{"formula": "α-Al2O3", "sg": "R-3c", "case": "substitutional Co impurity at the Al site, charge -1, spin 3/2, about C3 symmetry, nucleus: Al with 6 O at 1.86 to 1.98 Å, 3.44 Å from the atom with the most spin, mean of 3 alike", "xc": "HSE06", "remark": "the isotropic part lacks core polarization", "²⁷Al Fermi contact coupling A_iso [MHz]": 0.76, "²⁷Al anisotropic hyperfine constant b (A∥ = a + 2b) [MHz]": 0.52}
{"formula": "wurtzite AlN", "sg": "P63mc", "case": "C on N's site next to Sc on Al's site, charge 0, spin 1/2, about C3v symmetry, nucleus: Al with 4 N at 1.88 to 1.89 Å, 4.24 Å from the atom with the most spin, mean of 6 alike", "xc": "PBEsol on HSE06 geometries", "remark": "the isotropic part lacks core polarization", "²⁷Al Fermi contact coupling A_iso [MHz]": 0.85, "²⁷Al anisotropic hyperfine constant b (A∥ = a + 2b) [MHz]": 0.60}